platinum tin oxide PtSnO₄ (I4₁md)
functional: DFT (r2SCAN)
static dielectric constant: 11.8

dolomite (CaMg(CO₃)₂)
functional: DFT (r2SCAN)
static dielectric constant: 7.5
experiment: static permittivity 6.8 (dolomite)

potassium silver fluoride KAgF₃ (Pnma)
functional: PBEsol+U
static dielectric constant: 8.1

erbium copper tungsten oxide ErCuW₂O₈ (P1̄)
functional: DFT (r2SCAN)
static dielectric constant: 17.9